First-principles data

Q: What does r²SCAN give for an In atom (bonded to 5 O and 1 H; to 6 O without the defect; 2.05 Å from the defect) at an O vacancy holding two H (charge +2; as one H on metal and a hydroxyl; the missing O was bonded to 1 In, 1 Ga and 2 Zn; nearest metals Ga at 1.8 Å, In at 2.1 Å, Zn at 2.4 Å, Zn at 2.5 Å and In at 3.5 Å) in InGaZnO4 (amorphous, quench rate = 270 K/ps) (remark: not checked against measurements; a learned potential made the glass; without the cell's charged background, about 0.2 eV higher per unit of positive charge; with the core hole its sign may differ)?
A: The initial-state In 1s binding energy relative to the average for indium in the defect-free film is 0.45 eV and the In 1s binding energy shift without final-state effects, relative to the same atom in the absence of the defect is 0.58 eV.